Computed values

* non-crystalline Ga-Zn oxide of metal composition Ga:Zn = 1:2, Zn atom (bonded to 4 O; 3.30 Å from the defect) at an O vacancy holding one H (charge -1; as H on metal; the missing O was bonded to 4 Zn; nearest metals Zn at 1.7 Å, Zn at 2.0 Å, Zn at 2.3 Å, Zn at 2.7 Å and Zn at 3.3 Å): DFT (r2SCAN) (remark: such values missed their lab check; a learned potential made the glass; it may ionize in a larger cell; metals trap two of the electrons, and in HSE06 such forms are almost never as stable as charge +1; includes a lasting rearrangement of the glass) ⁶⁷Zn quadrupolar coupling constant C_Q 26.4 MHz, asymmetry parameter η of the electric field gradient tensor 0.86
* 4-layer GaSe in the AbbA-BaaB-AbbA-BaaB stacking order, bottom-up stacking notation, uppercase anions: r²SCAN+rVV10 lattice parameter fixed to that of the isolated monolayer 3.751 Å
* argutite (germanium dioxide), V_Ge–Hf_Ge complex, in the lowest-lying minimum on its diffusion path: DFT (r2SCAN) (remark: a rival form or path lies close; not checked against measurements) trace of the relaxation volume tensor for q = -4, EF at the VBM 21.0 Å³, V_rel (q = -4, EF = CBM) -12.0 Å³
* IGZO in P2/m, No. 10, V_Ga–Si_Ga complex, no cation disorder, net spin moment per supercell 1 μB in charge state +1 and 0 μB in charge state 0: DFT (r2SCAN) (remark: one charge is never the lowest (negative U); the spin is unsure; this method missed its lab check) (+/0) defect level above the top of the valence band 0.59 eV, (+/0) defect level below the bottom of the conduction band 1.20 eV
* Al₇BN₈ in Cm, No. 8, Er_Al center, ordered alloy, Wyckoff position 4b, coordinated by 4 N at an average distance of 1.90 Å: hybrid DFT (HSE06) (remark: this charge state isn't settled) nearest-neighbor Er-N distance (charge state +3) 2.15 Å, Δr(Er) from the lattice site, q = +3 0.36 Å, nearest-neighbor Er-N distance (charge state +2) 2.14 Å, Δr(Er) from the lattice site, q = +2 0.32 Å, nearest-neighbor Er-N distance (charge state 0) 2.14 Å, Δr(Er) from the lattice site, q = 0 0.18 Å
* amorphous phase of In-Ga-Zn-O with 3:1:1 cation stoichiometry, O atom (bonded to 2 In and 1 Zn; 3.66 Å from the defect) at an O vacancy with one H 3.9 Å away (charge +1; as H on metal; the missing O was bonded to 1 In and 3 Zn; the metals nearest to the vacant site are Zn at 2.0 Å, Zn at 2.1 Å, Zn at 2.4 Å, In at 2.5 Å and In at 3.0 Å): LAK on r²SCAN geometries (remark: such values missed their lab check; a learned potential made the glass) ¹⁷O quadrupolar coupling constant C_Q 4.36 MHz
* Si(NH₂)₂(OH)-NHSiH₃ + H2O reaction in aqueous solution (Si–N cleavage, silicon nitride cluster model), 6 additional explicit water molecules, pure water, associative mechanism: r²SCAN-D4/SMD//B3LYP-D4 (remark: this method missed its lab check; in ωB97M-V/SMD it lies below a neighboring minimum, so is no barrier from that side) Gibbs free energy change at 25 °C from the separated reactants to transition state 1 (Si-O bond-forming step) 36.5 kJ/mol, relative free energy of the second transition structure (H transfer) at 25 °C, with the sum of the isolated reactants set to zero 24.8 kJ/mol, Gibbs energy ΔG of transition state 3 (involving 2 hydrogen transfers) at 25 °C referenced to the reactants at infinite separation 17.5 kJ/mol, Gibbs energy change from the isolated reactants to the fifth transition state (H transfer) at 25 °C 1.7 kJ/mol, ΔG(isolated reactants → TS6) at 25 °C with the Si-N bond breaking in TS6 -3.6 kJ/mol
* iridium oxide in P4₂/mnm, No. 136, S at a vacancy trap on the Ir sublattice, S coordinated by 3 O, vacancy formation energy included, S from H₂S releasing H₂, removed Ir referenced to elemental Ir: PBEsol on rescaled r²SCAN geometries (remark: not checked against measurements) E_sol (no ZPE) 2.62 eV, dissolution energy with r2SCAN zero-point correction 2.56 eV
* monoclinic hafnium oxide in P2₁/c, No. 14, Hᵢ–Ca_Hf complex, charge 0, spin 1/2, about C1 symmetry, nucleus: Hf with 7 O at 2.07 to 2.16 Å, 2.07 Å from the atom with the most spin: DD-PBE0 on HSE06 geometries (remark: this charge is never the stable one) site spin magnetisation (Voronoi-cell integration) -0.018 electrons
* MoF₆* → MoF₅* + F* on Mo(321) precovered with 7.2 CO/nm², periodic surface cell of 1.11 square nanometres: harmonic transition-state theory on optB88-vdW//rev-vdW-DF2 (remark: the same calculation in rev-vdW-DF2 missed its lab check on clean surfaces' barriers; the layer rearranges into a higher form than its reference, and a lower one may exist; may be too fast, as any rise to the separated fragments isn't counted) log10 of the reactive sticking coefficient at 300 °C, neglecting site blocking by the layer 0.0
* a free-standing (101) film of 6 cation layers cut from anatase (I41/amd) TiO2, 2×1 cell, bare, doped with 2 Sm for Ti and 1 O vacancy per 39 Å² cell, dopants in the outermost cation layer: r²SCAN+rVV10 (remark: this method missed its lab check) ΔE_seg from the slab center, negative if favorable -0.372 eV per Sm
* bixbyite indium oxide, Se_O center, net magnetization 0 μB (q = +2), 1 μB (q = +1): r²SCAN + one-dimensional multiphonon theory with HSE06 coupling (remark: one charge is never the lowest (negative U); from an extrapolated curve; other routes probably dominate; such values missed their lab check badly, and real capture can be far faster) electron-capture cross section of the +2 charge state at 300 K, direct multiphonon process 1.2e-18 cm²
* Al(CH3)2 adsorbed on Al-terminated θ-CuAl2(001) precovered with 2.2 Me-amd per nm², 1.83 nm² cell, Me-amd: N,N'-dimethylacetamidinate: rev-vdW-DF2 (remark: this method missed its lab check on clean surfaces; the layer has a lower arrangement that the search missed; the clean surface's cell may differ in width) ΔΔE_ads vs. clean surface (positive = weaker binding) -0.24 eV
* boron arsenide in F4̄3m, No. 216, (111) surface, 19.3 Å slab, cut between atomic planes 2.07 Å apart, with B outermost on one side and As on the other, reconstructed in a cell of 3.38 × 5.86 Å, on the side cut with B outermost, for the B atom 0.66 Å below the outermost atom: DFT (r2SCAN) (remark: may depend on the slab's thickness) Bader effective charge Q 0.08 e, nearest-neighbour B-B distance 1.639 Å
* O vacancy with 2 H added, near the interface between amorphous HfO₂ and the amorphous SiO₂ beneath it (model 2), z = 1.0 Å into amorphous HfO₂, with z = 0 at interface 1: HISS (remark: one site in one model; a lower structure may be missing; the passivant doesn't stay bonded at the defect; a nearby site is lower; a lower state of another sort isn't counted; not checked against measurements) ΔE of the passivation reaction with H₂ molecules as reference, EF = midgap of a-HfO₂ (ΔE < 0 exothermic) -0.72 eV
* β-silicon nitride, Hf_Si–Ge_Si complex, charge -1, spin 1/2, about C1 symmetry, nucleus: Si with 4 N at 1.65 to 1.75 Å, 3.06 Å from the atom with the most spin: r²SCAN on HSE06 geometries (remark: this charge is never the stable one; the isotropic part lacks core polarization) ²⁹Si isotropic hf coupling (Axx + Ayy + Azz)/3 -63.6 MHz, anisotropic part b of the silicon-29 hyperfine interaction (where A∥ = a + 2b) -3.01 MHz
* adatom of sulfur on the (110)-oriented niobium surface, sulfur coverage of 1.6 nm⁻², most stable position: rev-vdW-DF2 h_S above the clean-surface top atomic plane 1.70 Å, distance between S and the closest Nb atom 2.43 Å, Bader net atomic charge Q(S) -1.01 e
* amorphous phase of In-Ga-Zn-O with 2:1:3 cation stoichiometry, Zn atom (with a share of the trapped electrons; neighbours O at 1.96, 1.96 and 1.97 Å; H at 1.61 Å; nearest metal Zn at 2.83 Å; 1.61 Å from the defect) at an O vacancy holding one H (charge -1; as H on metal; the missing O was bonded to 2 In and 2 Zn; nearest metals Zn at 1.5 Å, In at 1.7 Å, Zn at 2.1 Å, In at 2.5 Å and In at 3.5 Å): HSE06 ΔSCF on r²SCAN geometries (remark: not checked against measurements; a learned potential made the glass; it may ionize in a larger cell; metals trap two of the electrons, and in HSE06 such forms are almost never as stable as charge +1; without the cell's charged background, about 0.2 eV higher per unit of positive charge) Zn 2p BE shift vs. mean Zn BE of the defect-free film -0.40 eV
* iridium monosilicide in Pnma, No. 62, Bi diffusing by the vacancy mechanism, substitutional on the Si site, paired with a Si vacancy, b < a < c setting: DFT (r2SCAN) net Bader charge of the Bi atom in the transition state 0.73 e, magnetic moment of Bi at the transition state 0 μB, transition-state relaxation volume 10.1 Å³, shortest Bi–Ir separation in the transition-state geometry 2.60 Å, shortest Bi–Si separation in the transition-state geometry 2.83 Å
* Hf-O bond breaking by OH⁻(aq) in HfO₂ modeled as a Hf(OH)F₂-OHf(OH)₃ cluster, microsolvated by 3 additional H2O, c(etchant) = 1 mol/L, bond hydrolysis: ωB97M-V/SMD//B3LYP-D4 (remark: this method missed its lab check; the metal has fewer neighbors than in many solids, so may react far more easily than its film; the metal may hold too few waters; ωB97M-V's barriers on metals are below measured ones; forms with a further bridge, which can be much lower, were left out) ΔG‡ component at 25 °C from the electronic energy in vacuum 58.6 kJ/mol, implicit solvation term in ΔG‡ (25 °C) 0.7 kJ/mol, zero-point energy contribution to the Gibbs free energy of activation at 25 °C 2.6 kJ/mol, thermal contribution to the activation enthalpy (excluding zero-point energy) at 25 °C -2.5 kJ/mol, contribution of the entropy of activation to ΔG‡ at 25 °C (−TΔS‡) 5.5 kJ/mol
* S in hcp Ru at the symmetric tilt grain boundary with boundary plane (202̄1) and rotation axis [12̄10], Ru substitutional site, 2.2 Å off the boundary plane, 1 solute/0.72 nm²: DFT (r2SCAN) (remark: this method missed its lab check) segregation energy ΔE_seg from a bulk Ru substitutional site (negative if bound) -0.39 eV
* amorphous Al3O3N, reaction Al-N + NH3 → Al-NH2 + H-N of one molecule with one Al-N bond, at one 1.88 Å bond picked for a low transition state and for a low product, with the attacked Al bonded to 4 O and 1 N, and the leaving N to 4 Al at angles of 89°, 109° and 110° to the bond, with the molecule beside it, before it reacts: r²SCAN+rVV10 (remark: a learned potential made the glass; other bonds change too) partial charge of the attacked aluminum from Bader analysis 2.48 e, AIM charge on the departing nitrogen atom -2.35 e, Bader charge on the N atom of the molecule -1.50 e, AIM charge on the hydrogen atom being transferred 0.50 e
* reaction chd* → cyclo[CH2CHCHCHCHCH]* + H* on Rh(111) precovered with 1.9 (MeCp) per nm², 1.57 nm² cell, chd: 1,3-cyclohexadiene: rev-vdW-DF2 (remark: this method missed its lab check on clean surfaces' barriers; any barrier to entering the layer is left out; the saddle is mainly another motion than the bond's breaking) transition-state energy referenced to the vapor-phase reactant -1.77 eV
* Si(100)-(2×1), with one H on each dimer atom, band of the skeletal bend at C bonded to two C and Si (mixed with the skeletal bend at CH bonded to two C; one mode per cell) at the reacting site after the step Si-H* + SiPh(OMe)3 → Si-SiPh(OMe)2* + MeOH, 1.2 nm² cell: DFT-PBEsol (remark: not checked against measurements; the product may have lower forms) IR intensity per cell with the field normal to the surface 0.0 km/mol
* gaseous AlH(iBu), name: hydrido(isobutyl)aluminium: G0W0@ωB97X-D3(BJ)//ωB97X-D3(BJ) (remark: not checked against measurements) ionization energy of occupied level 13, counted from the highest, degenerate levels grouped 21.7 eV, ionization energy of occupied level 14, counted from the highest, degenerate levels grouped 22.4 eV, ionization energy of occupied level 15, counted from the highest, degenerate levels grouped 25.3 eV
* MgSiO₃ with an amorphous structure, one He atom: rev-vdW-DF2 on r²SCAN+rVV10 geometries (remark: not checked against measurements; a learned potential made the glass) solution energy at the most stable site (relative to the free gas, negative if bound, median of 5 cells) 0.04 eV
* ZrSiO4 in I41/amd, Ce on Zr's site: DFT (r2SCAN) QTAIM charge of the Ce atom with the defect in the 0 charge state 2.52 e, QTAIM charge of the Ce atom with the defect in the -1 charge state 2.20 e
* protolytic elimination of HBr from SiBr₄ + CH₃C(O)OH to form SiBr₃OC(CH₃)(O) in the gas phase: ωB97M-V//ωB97X-D3(BJ) enthalpy of reaction at 298 K -8.1 kJ/mol, reaction Gibbs free energy (T = 100 °C, p = 1 bar) -3.7 kJ/mol, reaction Gibbs free energy (T = 200 °C, p = 1 bar) -2.2 kJ/mol, reaction Gibbs free energy (T = 300 °C, p = 1 bar) -0.8 kJ/mol, reaction Gibbs free energy (T = 400 °C, p = 1 bar) 0.5 kJ/mol
* bare W(110), band of the C-C stretch of CH2 bonded to C and Ru (mixed with the C-C stretch of CH3 bonded to C; one mode per cell) at the reacting site after the step Ru(dmbd)(CO)3 → Ru(dmbd)(CO)2* + CO* (dmbd = 2,3-dimethylbutadiene), 1.1 nm² cell: rev-vdW-DF2 (remark: not checked against measurements; the product may have lower forms) IR intensity per cell with the field normal to the surface 0.3 km/mol
* aqueous conversion of [As(C2O4)2(OH)2]⁻ (octahedral, singlet, ligand bound by 4 carboxyl O) to [As(C2HO4)(C2O4)(OH)3]⁻ (octahedral, singlet, ligand bound by 3 carboxyl O, protonated at carboxyl O), balanced by liquid water; ligand, in any protonation state: oxalate: LC-ωPBE-D3(BJ)/SMD//B3LYP-D4 with no outer waters (remark: not checked against measurements) standard Gibbs energy change (ΔG°, 25 °C) 33.1 kJ/mol
* bromellite (beryllium oxide), O-vacancy-assisted migration of O-site C, path: the lowest for long-range travel within one plane, charge -2: DFT (r2SCAN) (remark: a rival form or path lies close; not checked against measurements) activation volume for migration (positive when the barrier increases with pressure) 6.2 Å³, ∂Em/∂ε_biax in the (001) plane, tensile strain positive -160 meV/%, minimum strain derivative of the migration barrier over orientations, uniaxial stress along [100] (tensile strain positive) -146 meV/%, largest (most positive) strain coefficient of the migration energy among orientations, under uniaxial tension along [100] 3 meV/%
* monoclinic ZrO2 in P21/c, Nb on Zr's site next to a vacancy of O, charge -2, spin 1/2, on the O site with 4 Zr at a mean 2.21 Å, about C1 symmetry, nucleus: Zr with 6 O at 2.02 to 2.35 Å, 3.13 Å from the atom with the most spin: hybrid DFT (HSE06) (remark: not checked against measurements; the sign means little, as η is near 1) e²qQ/h (⁹¹Zr) 21.6 MHz, ηQ 0.92